First-principles data

Crystal	Case	Functional	Remark	Binding energy (positive if bound) relative to 2 separate atoms of interstitial H 4.9 Å into the amorphous InGa3Zn2O8 (Fermi level at mid-gap of amorphous InGa3Zn2O8) [eV]
O vacancy with 2 added H atoms near the amorphous HfO2/amorphous InGa3Zn2O8 interface	1.4 Å from interface 1 on the amorphous InGa3Zn2O8 side	HSE06	one site in one model; includes a wider rearrangement of the stack; a lower structure may be missing; the passivant doesn't stay bonded at the defect; binding against interstitial H probably comes from the glass's unlike sites, not an attraction; not checked against measurements	0.65